Computed values

| Compound | Symmetry | System | Theory | Remark | Result |
|---|---|---|---|---|---|
| gaseous BH2(NH2) | - | name: aminoborane | G0W0@ωB97X-D3(BJ)//ωB97X-D3(BJ) | not checked against measurements | binding energy of occupied level 6 counted down from the HOMO, degenerate levels counted once 27.8 eV |
| interstitial H atom near the interface of SiO2 with GaN(1-100) | - | 1.3 Å into GaN from interface 2, bonded to 1 N in charge state +1 and to 3 Ga in charge state -1 | hybrid DFT (HSE06) | one site in one model; its depth differs with its charge | M_tot (spin) for charge state -1 0.00 μ_B; shortest bond length of the H atom, to Ga, charge state -1 1.767 Å; IAO partial charge on H (charge state -1) -0.25 e |
| an N vacancy with added F near the interface of Si3N4 on the polar faces of Al0.25Ga0.75N | - | 1.4 Å into the Al0.25Ga0.75N from interface 1, the metal face, (0001), of Al0.25Ga0.75N against Si3N4 | DFT (r2SCAN) | one site in one model; shallow levels aren't counted | equilibrium trap charge state with the Fermi level at Ev of Al0.25Ga0.75N 2 e; stable defect charge state at EF = EC of Al0.25Ga0.75N 0.00 e |
| amorphous InGaO_x (In/Ga = 1/5) | - | O atom (bonded to 3 Ga; 3.40 Å from the defect) at interstitial H (charge -1; as H on metal; nearest metals Ga at 1.7 Å, In at 1.8 Å, Ga at 2.3 Å, In at 2.8 Å and Ga at 3.6 Å) | DFT (r2SCAN) | such values missed their lab check; a learned potential made the glass; usually not the lowest form at this charge | ¹⁷O C_Q 6.01 MHz; quadrupolar asymmetry parameter ηQ 0.36 |
| reaction Ni(tmeda)Cl2* + AlI3* → Ni(tmeda)Cl* + AlClI3* on Al-terminated Ni2Al3(10-11) | - | tmeda: tetramethylethylenediamine | harmonic transition-state theory on RPBE//rev-vdW-DF2 | further bonds break past the saddle | common logarithm of the rate constant of the forward reaction in s⁻¹ per site, at 200 °C and unit coverages 7.3; common logarithm of the rate constant of the forward reaction in s⁻¹ per site, at 300 °C and unit coverages 8.3; common logarithm of the rate constant of the forward reaction in s⁻¹ per site, at 400 °C and unit coverages 9.0 |
| ordered Mg0.25Zn0.75Se | P-43m | Ag_{Mg} center, chemically ordered alloy | DD-RSH-CAM | less sure for a partly filled d or f shell; this method missed its lab check | donor level (+/0) above Ev 0.47 eV; donor level (+/0) below Ec 2.90 eV; acceptor level (0/-) above Ev 0.84 eV; acceptor level (0/-) below Ec 2.53 eV |
| gas-phase silylation Ir(Me-amd)(CO)2 + Si2H6 → Ir(SiH3)(CO)2 + SiH3N(C(CH3)(NCH3))(CH3) | - | Me-amd: N,N'-dimethylacetamidinate | transition-state theory with Eckart tunneling on ωB97M-V//ωB97X-D3(BJ) | not checked against measurements | log₁₀[k∞(100 °C)/(cm³ molec⁻¹ s⁻¹)] -21.2; log₁₀[k∞(200 °C)/(cm³ molec⁻¹ s⁻¹)] -20.0; log₁₀[k∞(300 °C)/(cm³ molec⁻¹ s⁻¹)] -19.1; log₁₀[k∞(400 °C)/(cm³ molec⁻¹ s⁻¹)] -18.5 |
| hydroxylated wurtzite ZnO(0001) surface with 5.6 OH per nm² in bridge sites | - | Cl atom (bonded to Si, and to Zn of the surface) of intact adsorbed SiH2Cl2, coverage = 0.92/nm2 | HSE06 ΔSCF on r2SCAN+rVV10 geometries | not checked against measurements; the slab has an unscreened polarization field; at best metastable, as a reacted form is lower; a bond of the surface opens | Cl 2p3/2 BE shift (reference: Cl attached to Si in SiH2Cl2 vapor) -3.35 eV |
| gaseous Rh(thd)(CO) | - | name: carbonyl(2,2,6,6-tetramethyl-3,5-heptanedionato)rhodium | binary-encounter-Bethe (BEB) theory on G0W0 levels//ωB97X-D3(BJ) | not checked against measurements | total electron ionization (EI) cross-section maximum 43.5 Å²; electron impact energy at maximum σ_ion 76 eV |
| Rh(EtCp)(CO)2 adsorbed on Rh(111) precovered with 1.3 (EtCp) per nm² | - | 1.57 nm² cell | rev-vdW-DF2 | - | nearest-neighbor distance from adsorbate Rh to surface Rh 2.68 Å; nearest-neighbour C_ads–Rh_surf distance 1.92 Å; maximum C–C bond distance in the adsorbate 1.53 Å; longest Rh–C bond in the adsorbed species 2.34 Å; d_C–O of the adsorbed species 1.19 Å |
| bilayer of a-Al2O3 on top of a-InGaZn4O7 | - | Zn atom (bonded to 4 O at 1.96 to 2.13 Å; 4.1 Å from the defect's centre; 1.3 Å into the amorphous Al2O3 from the interface) at C on O's site with added H (charge +7; 2.8 Å into the amorphous InGaZn4O7 from the interface) in a stack | r2SCAN ΔSCF on HSE06 geometries | atoms' shifts narrowly missed their lab check; one small model of the interface; includes a wider rearrangement of the stack; an unsure alignment; atoms move off their sites; includes this model's interface dipole | Zn 2p BE shift (reference: mean peak position inside the amorphous InGaZn4O7, defect absent) 1.95 eV |
| o-hafnia | Pca21 | Si_{Hf}–Al_{Hf}, charge 0, spin 1/2, about C1 symmetry, nucleus: Si with 4 O at 1.64 to 1.67 Å, part of the defect, 2.82 Å from the atom with the most spin | DD-PBE0 on HSE06 geometries | a lower, rearranged state exists; the electron may be partly the host's own; the isotropic part lacks core polarization | Si-29 contact hyperfine constant 3.10 MHz; ²⁹Si anisotropic hyperfine parameter b (with A∥ = a + 2b) -0.34 MHz |